* hexagonal Al3Pd2Ca in P6/mmm: r2SCAN plasma frequency 5.55 eV, rms band velocity at the Fermi level 6.47 ×10⁵ m/s, interconnect figure of merit ρλ 11.6 ×10⁻¹⁶ Ω m², lowest plasma frequency ω_p 5.44 eV, max. plasma freq. 5.75 eV, ρλ product along the best axis 11.5 ×10⁻¹⁶ Ω m²
* rhombohedral Cu4SiP10 in R3m: r2SCAN plasma frequency 1.23 eV, rms band velocity at the Fermi level 5.07 ×10⁵ m/s, interconnect figure of merit ρλ 172 ×10⁻¹⁶ Ω m², lowest plasma frequency ω_p 1.18 eV, max. plasma freq. 1.34 eV, ρλ product along the best axis 169 ×10⁻¹⁶ Ω m²
* tetragonal Fe2SrBaO6 in P4/mmm: r2SCAN+U plasma frequency 3.29 eV, rms band velocity at the Fermi level 6.30 ×10⁵ m/s, interconnect figure of merit ρλ 30.4 ×10⁻¹⁶ Ω m², lowest plasma frequency ω_p 3.27 eV, max. plasma freq. 3.30 eV, ρλ product along the best axis 29.9 ×10⁻¹⁶ Ω m²
* orthorhombic In3Ag5Ba2 in Ibam: r2SCAN plasma frequency 3.11 eV, rms band velocity at the Fermi level 4.49 ×10⁵ m/s, interconnect figure of merit ρλ 24.8 ×10⁻¹⁶ Ω m², lowest plasma frequency ω_p 2.77 eV, max. plasma freq. 3.37 eV, ρλ product along the best axis 21.0 ×10⁻¹⁶ Ω m²